First-principles data

Q: What does r2SCAN give for MgPd2ZnAl2 (P-3m1, no. 164)?
A: The unscreened Drude plasma energy is 6.86 eV, the minimum principal-axis bare plasma energy ħω_p,min is 5.79 eV, the lowest-energy plasmon is 15.55 eV, the Q_LSP (−ε′/ε″) at 633 nm is 0.38, the opaque-surface solar absorptance α_sol is 30 % and the visible light transmission (VLT) through a 10 nm film is 23 %.

Q: What does r2SCAN+rVV10 give for SrAu2BiSb (P21/m, no. 11)?
A: The unscreened Drude plasma energy is 3.93 eV, the minimum principal-axis bare plasma energy ħω_p,min is 1.89 eV, the lowest-energy plasmon is 11.72 eV, the opaque-surface solar absorptance α_sol is 48 %, the visible light transmission (VLT) through a 10 nm film is 25 % and the width of the hyperbolic frequency range is 0.00 eV.

Task: estimate the r2SCAN result for LaAgAuSi2 (I-4m2).
Answer: unscreened Drude plasma energy 4.55 eV, lowest-energy plasmon 13.33 eV, opaque-surface solar absorptance α_sol 47 %, visible light transmission (VLT) through a 10 nm film 26 %, width of the hyperbolic frequency range 0.00 eV and ⟨ε_2^inter⟩ (800–2500 nm) 23

Task: estimate the r2SCAN result for NbCoNiZn (F-43m).
Answer: unscreened Drude plasma energy 2.89 eV, lowest-energy plasmon 15.84 eV, opaque-surface solar absorptance α_sol 45 %, visible light transmission (VLT) through a 10 nm film 21 % and ⟨ε_2^inter⟩ (800–2500 nm) 22